{"compound": "OH-terminated m-ZrO2(-111) (4.5 bridging OH nm⁻²)", "system": "Zr atom (bonded to 4 N, and to 2 O of the surface) of intact adsorbed Zr(NMe2)4, adsorption density 0.75 nm⁻²", "method": "PBEsol ΔSCF on r2SCAN+rVV10 geometries", "remark": "its lab check passed, but had no case like this; its calibration, in a metal, may not carry over; a bond of the surface opens; less sure for a transition metal in a compound", "core-level Zr 3d5/2 binding energy (from the vacuum level of the adsorbate-free surface, calibrated to one measured line) [eV]": 185.25}
{"compound": "amorphous gallium-zinc oxide (5:1 Ga:Zn)", "system": "O atom (bonded to 3 Ga at 1.83 to 1.90 Å), pristine, quenched model 6", "method": "DFT-r2SCAN", "remark": "such values missed their lab check; a learned potential made the glass", "quadrupole coupling C_Q of ¹⁷O [MHz]": 6.61, "field-gradient asymmetry η": 0.14}
{"compound": "low-cristobalite SiO2 (101) facet terminated by single silanols at 4.9/nm²", "system": "C atom (in C12H29O4Zr; bonded to H, O and 2 C; C-O 1.46 Å, C-C 1.51 Å) of reacted Zr(OiPr)4 (turned into C12H29O4Zr (with H from the slab, on O)), adsorption density 0.61 nm⁻²", "method": "PBEsol ΔSCF on r2SCAN+rVV10 geometries", "remark": "not checked against measurements; other products may be lower", "core-level C 1s binding-energy shift (relative to C bonded to H, O and 2 C in gaseous Zr(OiPr)4) [eV]": 0.20}
{"compound": "Ni(cyclo[C(CHCH3)CHCHCHCH])(EtCp) adsorbed on Ni/Si-terminated NiSi(010) (axes b < a < c)", "method": "RPBE//rev-vdW-DF2", "remark": "the same calculation in rev-vdW-DF2 missed its lab check; an adsorbate's ring lies on the surface, and has nearly left its metal; may include a sideways shift of the top layer, which this method favours", "formation energy (against Ni(s), CH4(g) and H2(g)) [eV]": 16.48}
{"compound": "amorphous In-Ga-Zn-O (In:Ga:Zn = 5:1:6)", "system": "O atom (bonded to 2 In and 2 Zn at 1.93 to 2.24 Å), pristine, quenched model 6", "method": "DFT-r2SCAN", "remark": "such values missed their lab check; a learned potential made the glass", "quadrupole coupling C_Q of ¹⁷O [MHz]": -1.92, "field-gradient asymmetry η": 0.40}
{"compound": "gaseous Ga(CH2Ph)Cl2", "system": "name: (benzyl)dichlorogallium", "method": "G0W0@ωB97X-D3(BJ)//ωB97X-D3(BJ)", "remark": "not checked against measurements", "binding energy of occupied level 20 (counted from the highest, with levels of like energy grouped) [eV]": 24.3, "binding energy of occupied level 21 (counted from the highest, with levels of like energy grouped) [eV]": 24.5, "binding energy of occupied level 22 (counted from the highest, with levels of like energy grouped) [eV]": 24.9, "binding energy of occupied level 23 (counted from the highest, with levels of like energy grouped) [eV]": 26.8, "binding energy of occupied level 24 (counted from the highest, with levels of like energy grouped) [eV]": 27.2, "binding energy of occupied level 25 (counted from the highest, with levels of like energy grouped) [eV]": 27.3}
{"compound": "Pb substituting for Al at the Σ7 (321)[-111] symmetric tilt grain boundary in fcc Al", "system": "one Pb per 0.30 nm² of grain boundary, 0 K tensile test along the boundary normal without Poisson contraction, 52-site bicrystal, smallest width 4.9 Å, boundary separation 14 Å, strain referenced to the pristine bicrystal length, tensile positive", "method": "DFT-PBEsol", "normal stress (at 0% strain) [GPa]": -2.0, "normal stress (at 3% strain) [GPa]": 1.4, "normal stress (at 6% strain) [GPa]": 3.0, "normal stress (at 9% strain) [GPa]": 4.4, "normal stress (at 12% strain) [GPa]": 5.4, "normal stress (at 15% strain) [GPa]": 6.7}
{"compound": "TS of the protolysis SiH2IOH(g) + H2O(g) → SiH2(OH)2(g) + HI(g)", "system": "reaction path with 2S+1 = 1", "method": "ωB97X-D3(BJ)", "H-I distance (forming bond) [Å]": 2.22, "H-I Mayer bond order (forming bond)": 0.27}
{"compound": "Ti/V(110) (single adatom)", "method": "RPBE", "remark": "the same calculation in r2SCAN+rVV10 missed its lab check on metal adatoms; the slab's magnetism may be an artefact", "adsorption energy from the free atom (negative if bound) [eV]": -4.432}
{"compound": "amorphous Ga2O3", "system": "Ga atom (neighbours O at 1.81, 1.90, 1.92 and 2.03 Å; nearest metal Ga at 2.84 Å; 2.18 Å from the defect) at an O vacancy with one H 2.1 Å away (charge 0; as H on metal; the missing O was bonded to 2 Ga; the metals nearest to the vacant site are Ga at 1.2 Å, Ga at 2.2 Å, Ga at 3.2 Å, Ga at 3.5 Å and Ga at 3.5 Å)", "method": "LAK on r2SCAN geometries", "remark": "a learned potential made the glass; this form is never the stable one in HSE06", "net s spin on the atom (in its PAW sphere) [electrons]": 0.009, "net p spin on the atom (in its PAW sphere) [electrons]": 0.014, "net d spin on the atom (in its PAW sphere) [electrons]": 0.008}
{"compound": "alpha-aluminium oxide", "system": "zinc–nitrogen complex (Zn_Al–N_O), charge +1, spin 1/2, about C1 symmetry, nucleus: Al with 5 O at 1.85 to 1.96 Å and 1 N at 1.94 Å, 1.94 Å from the atom with the most spin", "method": "DFT-HSE06", "remark": "this charge is never the stable one; the isotropic part lacks core polarization", "principal ²⁷Al hyperfine value (smallest in size) [MHz]": -11.7, "principal ²⁷Al hyperfine value (middle in size) [MHz]": -17.3, "principal ²⁷Al hyperfine value (largest in size) [MHz]": -17.9}
{"compound": "Si DB (back-bond neighbors: 1 Ge, 1 O, 1 Si) near the SiO2/strained Si0.5Ge0.5(001) interface (in-plane lattice constant of Si)", "system": "0.7 Å into the Si0.5Ge0.5 from interface 2, total charge 0, reaction: Si-H + H2O → Si-OH + H2", "method": "r2SCAN + harmonic transition-state theory", "remark": "one path at one site in one model; an end point may not be fully relaxed; only H's modes are counted; no tunnelling; not checked against measurements", "kinetic isotope effect on the forward rate, hydrogen over deuterium (at 125 °C)": 4.1, "kinetic isotope effect on the forward rate, hydrogen over deuterium (at 400 °C)": 2.6, "kinetic isotope effect on the reverse rate, hydrogen over deuterium (at 125 °C)": 1.9, "kinetic isotope effect on the reverse rate, hydrogen over deuterium (at 400 °C)": 1.9}
{"compound": "CuAu-type InGaAs2", "system": "diffusion of interstitial sulfur, an ordered alloy, path: the lowest for long-range travel within one plane, charge 0", "method": "DFT-r2SCAN", "remark": "a rival form or path lies close; not checked against measurements", "lowest principal value of the saddle's elastic dipole less the ground state's orientation average (positive if it expands the crystal) [eV]": -4.5, "middle principal value of the saddle's elastic dipole less the ground state's orientation average (positive if it expands the crystal) [eV]": -0.3, "highest principal value of the saddle's elastic dipole less the ground state's orientation average (positive if it expands the crystal) [eV]": 8.0}
{"compound": "amorphous In-Ga-Zn oxide (In:Ga:Zn = 1:1:4)", "system": "O atom (bonded to 1 In, 1 Ga and 1 Zn at 1.80 to 2.09 Å), defect-free, quenched sample 5", "method": "HSE06 on r2SCAN geometries", "remark": "such values missed their lab check; a learned potential made the glass", "quadrupole coupling C_Q of ¹⁷O [MHz]": 3.74}
{"compound": "gas-phase oxidative-addition pathway from MoI4 + CH3OH to MoH(CH3O)I4", "method": "PW6B95-D3(BJ)//ωB97X-D3(BJ)", "remark": "the same calculation in ωB97M-V missed its lab check on activation energies; spin-contaminated", "activation enthalpy at 298 K (from separated reactants, singlet path) [kJ/mol]": 175.7}
{"compound": "Ir(CH2CHCH2)3* + H* → Ir(CH2CHCH2)2* + CH3CHCH2* on Ir(211) predosed to 5.5 H per nm²", "system": "in-plane cell area 1.82 nm²", "method": "r2SCAN+rVV10//rev-vdW-DF2", "remark": "the same calculation in rev-vdW-DF2 missed its lab check on clean surfaces' barriers; only an estimate, as no saddle converged; the clean surface's cell may differ in width; the clean surface's value is doubtful", "energy of the transition state less that on the clean surface, both relative to the gas [eV]": 1.53}